Computed values

| crystal | symmetry | theory | result |
|---|---|---|---|
| Zr2NiPd3Al2 | P3m1 | r2SCAN | closest Ni–Al contact distance 2.51 Å; closest Pd–Al contact distance 2.55 Å; closest Zr–Pd contact distance 2.75 Å; closest Zr–Ni contact distance 2.76 Å |
| Pd8BiTe2 | Cm | r2SCAN | closest Pd–Te contact distance 2.60 Å; closest Pd–Bi contact distance 2.71 Å |
| LiBe4P3 | R-3m | r2SCAN | closest Be–P contact distance 2.09 Å; closest Li–P contact distance 2.70 Å |
| BaPtSn2 | Cmcm | r2SCAN | closest Pt–Sn contact distance 2.77 Å; closest Ba–Sn contact distance 3.51 Å |
| Sr2In5Sn4 | C2/m | r2SCAN | closest In–Sn contact distance 2.95 Å; closest Sr–Sn contact distance 3.36 Å |
| MgNbPd2 | P4/mmm | r2SCAN | closest Mg–Pd contact distance 2.74 Å; closest Nb–Pd contact distance 2.83 Å |
| infinite-layer SrFeO2 | P4/mmm | r2SCAN+U | closest Fe–O contact distance 2.00 Å; closest Sr–O contact distance 2.65 Å |
| K2PbHgI4 | C2/m | r2SCAN+rVV10 | closest Pb–I contact distance 3.18 Å; closest K–I contact distance 3.46 Å; closest K–Hg contact distance 3.78 Å |
| C6H9N3OS | P21/c | r2SCAN+rVV10 | closest C–S contact distance 1.71 Å |
| CsLiZnPo2 | I-4m2 | r2SCAN+rVV10 | closest Li–Po contact distance 2.81 Å; closest Zn–Po contact distance 2.81 Å; closest Cs–Po contact distance 3.96 Å |
| LaIrZn2 | R3m | r2SCAN | closest Ir–Zn contact distance 2.52 Å; Zn–Zn nearest-neighbor distance 2.66 Å; closest La–Zn contact distance 2.99 Å |
| Mg2AgAu4In | R-3m | r2SCAN | closest Mg–Au contact distance 2.79 Å; closest Ag–Au contact distance 2.86 Å; closest Au–In contact distance 2.86 Å |
| Rb2U2TiSe6 | C2/m | r2SCAN+rVV10 | closest Ti–Se contact distance 2.70 Å; closest U–Se contact distance 2.86 Å; closest Rb–Se contact distance 3.40 Å |
| HoNi2B2 | C2/c | r2SCAN | B–B nearest-neighbor distance 1.75 Å; closest Ni–B contact distance 2.01 Å; closest Ho–B contact distance 2.68 Å |
| BaFeO3 | Cmcm | r2SCAN+U | closest Fe–O contact distance 1.88 Å; closest Ba–O contact distance 2.82 Å |
| Cs3TlF6 | I4/mmm | r2SCAN | closest Tl–F contact distance 2.13 Å; closest Cs–F contact distance 2.88 Å |